When ordered TiFeRhGa0.5Al0.5 (P-4m2) (+2.25% [100]/[001] shear strain) is calculated with BEEF-vdW, the strain-induced change in total energy is 2.318 meV atom⁻¹ and the τ is 2.503 GPa.
We ran MACE-MPA-0 (machine-learned potential) on Y2CuAgSe4 (Pm) and found that its frequency of the lowest Γ-point optical mode (negative values denote imaginary frequencies) is 47.94 cm-1.
We ran DFT-HSE06 on In2CaGe (Fm-3m) and found that its electronic density of states near the Fermi level (within about 0.2 eV) is 0.282 states/eV per atom and its mean Fermi speed is 10.75 10⁵ m/s.
When Al5YB2N8 (P3m1) is calculated with WC, the calculated smallest valence-to-conduction band gap at the same k-point is 2.047 eV.
We ran SCAN0 on orthorhombic perovskite GaYO3 and found that its calculated smallest valence-to-conduction band gap at the same k-point is 6.918 eV.
When CuNa2SbS4 (Amm2) is calculated with MACE-MPA-0 (machine-learned potential) (remark: doubtful: it relaxed to a cell whose proportions differ from the given one's by over 8%; without LO-TO splitting), the highest-frequency Γ mode without LO–TO splitting is 305 cm-1.
When KMgBiI6 (P312) (at 3 GPa) is calculated with DFT-HSE06, the calculated smallest valence-to-conduction band gap at the same k-point is 3.467 eV and the direction-averaged hole mass mh (harmonic mean) is 1.455 m₀.
We ran vdW-DF-C09 on IrCs2F6 (Fm-3m) (+2% (111) biaxial strain) and found that its magnetic moment per atom is 0.11 μ_B/atom.
We ran PET-MAD-S 1.6 (machine-learned potential) on SrTaBr7 (P21/m) (remark: without LO-TO splitting) and found that its highest-frequency Γ mode without LO–TO splitting is 280 cm-1.
When NaSr2Fe2N3 (C2/c) (-4.5% uniaxial strain along [100], other dimensions held) is calculated with DFT-PBEsol, the calculated E_gap is 0.24 eV.
When ordered Ba0.5Sr0.5CuSeF (P4mm) is calculated with SevenNet-l3i5 (machine-learned potential), the bulk modulus is 58 GPa.
When Nb2BaO6 (Pmma) is calculated with DFT-PBEsol, the strong-absorption onset (α = 10 μm⁻¹) is 2.902 eV, the reflectance R at λ = 589 nm is 21.03 %, the 589 nm refractive index is 2.694, the imaginary part of the refractive index at 589 nm is 0.000, the 193 nm refractive index is 1.735 and the imaginary part of the refractive index at 193 nm is 0.831.
When ordered GaAs0.4Sb0.6 (R3m) (-0.75% (0001) biaxial strain) is calculated with r2SCAN+D3(BJ), the calculated E_gap is 0.00 eV.
When La2PbSe3 (P-3m1) is calculated with vdW-DF3-opt2, the enthalpy of formation is -1.49 eV/atom.
When Ga2Fe3Si4 (Cmcm) is calculated with DFT-PBEsol, the bulk modulus is 187 GPa.
When AuInBa6 (I4/mmm) is calculated with PET-MAD-S 1.6 (machine-learned potential), the volume per atom is 49.4 Å³ per atom.
We ran DFT-PBEsol on AlBN2 (P-4m2) (+3% (110) biaxial strain) and found that its frequency of the lowest Γ-point optical mode (negative values denote imaginary frequencies) is 222.8 cm-1, its mean electronic dielectric constant ε∞ is 4.911 and its orientationally averaged refractive index in the long-wavelength limit is 2.216.
We ran DFT-r2SCAN on VTiCSi (P-3m1) and found that its enthalpy of formation is -0.75 eV/atom.
We ran r2SCAN+rVV10 on LaAu4Pb3 (P4/mmm) (remark: doubtful: it includes the strain energy of another functional's geometry) and found that its enthalpy of formation is -0.27 eV/atom.
We ran DFT-r2SCAN on AlCr3Mn2S8 (R-3m) and found that its enthalpy of formation is -1.17 eV/atom.
We ran PBEsol+DMFT on Cd3Nb (Pm-3m) and found that its maximum dynamically screened moment of a d shell in the paramagnetic state is 0.274 μ_B, its largest unscreened (instantaneous) d-shell local moment is 1.879 μ_B and its quasiparticle mass enhancement factor m*/mb is 1.216.
When HfO2 (Pa-3) is calculated with DFT-HSE06, the calculated E_gap is 5.51 eV. Experiment gives HfO2 (monoclinic, P21/c) a band gap of 5.7 eV.
We ran v2-sregTM on PbBi2HfO6 (R3) and found that its strong-absorption onset (α = 10 μm⁻¹) is 2.852 eV, its reflectance R at λ = 589 nm is 21.87 %, its 589 nm refractive index is 2.757, its imaginary part of the refractive index at 589 nm is 0.000, its 193 nm refractive index is 1.917 and its imaginary part of the refractive index at 193 nm is 1.722.
We ran vdW-DF-C09 on ordered Ge0.2Si0.8 (Imm2) and found that its calculated E_gap is 0.41 eV. Measurements on Ge0.2Si0.8 (alloy, amorphous) find an optical gap of 1.62 eV (film, hydrogenated (a-Si1-xGex:H), glow discharge).
We ran BEEF-vdW on Sn4Ag3MgBa2 (P-4m2) and found that its electronic density of states near the Fermi level (within about 0.2 eV) is 0.474 states/eV per atom.
When C6H11NSe5 (P1) (under 8 GPa) is calculated with r2SCAN+D3(BJ), the calculated E_gap is 1.12 eV.
We ran GFN1-xTB (tight binding) on AlAg7 (Fmmm) and found that its volume per atom is 18.5 Å³ per atom.
When Hf4GaS8 (F-43m) is calculated with DFT-PBEsol, the volume per atom is 20.7 Å³ per atom.
We ran WC on BeMnTe2 (I-42d) (on the lattice of BeZnTe2) (remark: doubtful: the gap is so narrow that the bands may be crossed or inverted) and found that its calculated E_gap is 0.02 eV.
We ran DFT-r2SCAN on In3Sb2Te (P63/mmc) (on the lattice of Sc3Sb2Te) and found that its mean distance to the closest neighbouring atom is 2.923 angstrom and its average of the 6 shortest interatomic distances from the In site is 2.950 angstrom.
When ordered Hf0.5Zr0.5V2 (Cm) is calculated with PET-OMAD-S (machine-learned potential), the frequency of the lowest Γ-point optical mode (negative values denote imaginary frequencies) is 74.85 cm-1.
We ran DFT-HSE06 on Ag2HfSO6 (R3) and found that its volume per atom is 12.4 Å³ per atom.